DFT results

formula	space group	case	theory	remark	result
Ti3VO8	C222	-2.25% biaxial strain in the (100) plane	r2SCAN	doubtful: the cells may be in different spin or electronic states, so their differences needn't come from the stated change	mean density of states in a window of roughly ±0.4 eV centred on EF 0.229 states/eV per atom; degree of spin polarisation around EF 98.49 %; largest local spin magnetic moment μ_spin 0.945 μ_B; energy relative to the unstrained structure 14.97 meV atom⁻¹
cubic Cu6LuN8	Fm-3m, cubic	-	HSE06	-	mean density of states in a window of roughly ±0.4 eV centred on EF 0.163 states/eV per atom; degree of spin polarisation around EF -81.05 %; largest local spin magnetic moment μ_spin 0.464 μ_B
MnFePtNi	Pmmm	-	PBEsol	-	mean density of states in a window of roughly ±0.4 eV centred on EF 0.901 states/eV per atom; largest local spin magnetic moment μ_spin 3.013 μ_B
hexagonal AlW2NbC2	P63/mmc, hexagonal	-	LAK	doubtful: the average over energy may be far from the value at the Fermi level itself, and can even change the other way	mean density of states in a window of roughly ±0.4 eV centred on EF 0.513 states/eV per atom
hexagonal Ti3C2As	P63/mmc, hexagonal	-	PBEsol	-	mean density of states in a window of roughly ±0.4 eV centred on EF 0.436 states/eV per atom
VNiSi	Pnma	+1.5% shear strain between [001] and [100]	r2SCAN	-	mean density of states in a window of roughly ±0.4 eV centred on EF 0.723 states/eV per atom; energy relative to the unstrained structure 0.869 meV atom⁻¹; shear stress 1.570 GPa
monoclinic SnReTeS2Se	Cm, monoclinic	+3% equibiaxial strain in (010)	HSE06	-	mean density of states in a window of roughly ±0.4 eV centred on EF 0.274 states/eV per atom
monoclinic V2ZrNbSe8	P2/m, monoclinic	under 1 GPa	rev-vdW-DF2	-	mean density of states in a window of roughly ±0.4 eV centred on EF 0.631 states/eV per atom; degree of spin polarisation around EF 24.05 %; largest local spin magnetic moment μ_spin 0.927 μ_B
trigonal Zr2Mo2S5Te3	P3m1, trigonal	-	LDA	-	mean density of states in a window of roughly ±0.4 eV centred on EF 0.420 states/eV per atom
hexagonal In4AuAg	P-6m2, hexagonal	-	HISS	doubtful	mean density of states in a window of roughly ±0.4 eV centred on EF 0.265 states/eV per atom
tetragonal Ta8SeS3	I4mm, tetragonal	under 3 GPa	rev-vdW-DF2	-	mean density of states in a window of roughly ±0.4 eV centred on EF 0.524 states/eV per atom
monoclinic AlGa5N3As3	Cm, monoclinic	same cell size and shape as Ga5AlN3P3	r2SCAN	-	mean density of states in a window of roughly ±0.4 eV centred on EF 0.033 states/eV per atom
Ta3WAs4	Cc	-	LDA	-	mean density of states in a window of roughly ±0.4 eV centred on EF 0.410 states/eV per atom
orthorhombic Pd4Nb3Si4	Immm, orthorhombic	same cell size and shape as Zr3Pd4Si4	HSE06	-	mean density of states in a window of roughly ±0.4 eV centred on EF 0.419 states/eV per atom
NbMo3S2Se6	P3m1	-	PBEsol	-	mean density of states in a window of roughly ±0.4 eV centred on EF 0.224 states/eV per atom
tetragonal Al2PtRh2IrMn2	P-4m2, tetragonal	100% unlike-species pairs, P-4m2 ordering	HSEsol	-	mean density of states in a window of roughly ±0.4 eV centred on EF 0.144 states/eV per atom; degree of spin polarisation around EF 23.84 %; largest local spin magnetic moment μ_spin 4.166 μ_B
MoSn3Se8	P3m1	-	LDA	doubtful: the average over energy may be far from the value at the Fermi level itself, and can even change the other way	mean density of states in a window of roughly ±0.4 eV centred on EF 0.328 states/eV per atom
trigonal Ti5SSe9	P3m1, trigonal	-	r2SCAN+D3(BJ)	-	mean density of states in a window of roughly ±0.4 eV centred on EF 0.305 states/eV per atom; Voigt–Reuss–Hill shear modulus 26.13 GPa; Young's modulus (Voigt–Reuss–Hill average) 63.46 GPa; elastic constant C11 123.3 GPa; elastic constant C12 27.50 GPa; elastic constant C13 12.52 GPa
Fe8Li3ZnGe4	I4/mmm	-	HSE06	doubtful: the cell isn't fully relaxed	mean density of states in a window of roughly ±0.4 eV centred on EF 0.304 states/eV per atom; degree of spin polarisation around EF -11.01 %; largest local spin magnetic moment μ_spin 3.280 μ_B
orthorhombic Al3Rh4Mg	Cmmm, orthorhombic	-	r2SCAN	-	mean density of states in a window of roughly ±0.4 eV centred on EF 0.184 states/eV per atom; E − E(P4/mmm ordering) 0.378 meV atom⁻¹
trigonal NbWSi4C6	P3m1, trigonal	-	PBEsol	-	mean density of states in a window of roughly ±0.4 eV centred on EF 0.331 states/eV per atom
Pb4Hg2Se3Te3	Cm	at 1.5 GPa	WC	-	mean density of states in a window of roughly ±0.4 eV centred on EF 0.186 states/eV per atom
cubic Ag3LaO4	Pm-3n, cubic	same cell size and shape as LaCu3O4	HSE12s	-	mean density of states in a window of roughly ±0.4 eV centred on EF 0.255 states/eV per atom
Sc3HfAg4	I4/mmm	I4/mmm order with 50% unlike pairs	r2SCAN+SOC	-	mean density of states in a window of roughly ±0.4 eV centred on EF 0.953 states/eV per atom